First-principles data

VRe (space group R-3m) by RPA@r²SCAN → relative energy E_rel (reference: Imma structure) 387.0 meV per atom